At the PET-OMat-S (machine-learned potential) level, Y3UBi4 (Pm-3m) shows an enthalpy of formation of -0.61 eV atom⁻¹. At the rVV10 level, PtTa$_{2}$Te$_{6}$ (C2/m) shows an enthalpy of formation of -0.25 eV atom⁻¹. According to r²SCAN+SOC, Mo$_{5}$B$_{2}$P (I4/mcm) has an enthalpy of formation of -0.44 eV atom⁻¹. At the SevenNet-0 (machine-learned potential) level, Ta3WMo2 (P4/mmm) shows an enthalpy of formation of -0.26 eV atom⁻¹. At the PET-OMAD-S (machine-learned potential) level, BaCaZn$_{2}$Ge$_{2}$ (P$\bar{3}$m1) shows an enthalpy of formation of -0.53 eV atom⁻¹. According to r2SCAN, Ca$_{4}$Nb$_{4}$SnGe$_{3}$ (Amm2) has an enthalpy of formation of -0.46 eV atom⁻¹. According to HSE06, Cu2O3 (Fdd2) has an enthalpy of formation of -0.26 eV atom⁻¹. At the LDA level, Ti$_{3}$Ru$_{3}$IrPt$_{2}$Sn$_{3}$ (Imm2) (remark: doubtful: it includes the strain energy of another functional's geometry) shows an enthalpy of formation of -0.56 eV atom⁻¹. At the PBEsol level, Ti$_{2}$Mo$_{3}$ (C2/m) shows an enthalpy of formation of -0.09 eV atom⁻¹. At the PET-OMAD-S (machine-learned potential) level, K4Pt2TeSe3 (Cm) shows an enthalpy of formation of -0.85 eV atom⁻¹. According to r2SCAN, RuCuGa$_{2}$ (P4/mmm) has an enthalpy of formation of -0.23 eV atom⁻¹. According to PBEsol, Li$_{6}$Nb$_{2}$O$_{7}$ (P$\bar{1}$) has an enthalpy of formation of -2.30 eV atom⁻¹. At the r2SCAN level, Sc$_{2}$SeS (P6$_{3}$/mmc) shows an enthalpy of formation of -2.05 eV atom⁻¹. At the r2SCAN level, Ba2SrCa (F-43m) shows an enthalpy of formation of 0.01 eV atom⁻¹. According to PBEsol, Ag$_{2}$HgGeTe$_{4}$ (I$\bar{4}$) has an enthalpy of formation of -0.07 eV atom⁻¹. At the mBEEF level, Au$_{4}$AgSn (C2/m) (remark: doubtful: it includes the strain energy of another functional's geometry) shows an enthalpy of formation of -0.07 eV atom⁻¹. According to r²SCAN+rVV10, Zr$_{2}$IrP (P2$_{1}$/m) (remark: doubtful: it includes the strain energy of another functional's geometry) has an enthalpy of formation of -1.22 eV atom⁻¹. According to vdW-DF-C09, ScZrNi4Al2 (P-6m2) (remark: doubtful: it includes the strain energy of another functional's geometry) has an enthalpy of formation of -0.63 eV atom⁻¹. According to PBEsol, CoRuCu$_{16}$ (C2/m) has an enthalpy of formation of 0.11 eV atom⁻¹. According to LDA, Mg$_{12}$Sc (I4/mmm) (remark: doubtful: it includes the strain energy of another functional's geometry) has an enthalpy of formation of 0.06 eV atom⁻¹. According to r2SCAN, Ru2Pt2NiAl5 (P4/mmm) has an enthalpy of formation of -0.87 eV atom⁻¹. At the PET-OMAD-S (machine-learned potential) level, MgHfPt$_{2}$SbAs (Fdd2) shows an enthalpy of formation of -0.79 eV atom⁻¹. At the r²SCAN+D3(BJ)-ATM level, MgSc$_{2}$N (P6$_{3}$/mmc) (remark: doubtful: it includes the strain energy of another functional's geometry) shows an enthalpy of formation of -1.10 eV atom⁻¹. At the MS-B86bl level, HfTi2Se6 (P-31c) (remark: doubtful: it includes the strain energy of another functional's geometry) shows an enthalpy of formation of -1.16 eV atom⁻¹.